HfMnFe in Imma, orthorhombic was studied in r²SCAN, where its bulk modulus equals 129 GPa.
Sr2Ag3Ga4Al in P-4m2, tetragonal was studied in r²SCAN, where its bulk modulus equals 63 GPa.
ordered W0.5Mo0.5F3 in R-3, rhombohedral was studied in r2SCAN+U, where its bulk modulus equals 26 GPa.
Hf5ZrC6 in C2/m was studied in r²SCAN, where its bulk modulus equals 243 GPa.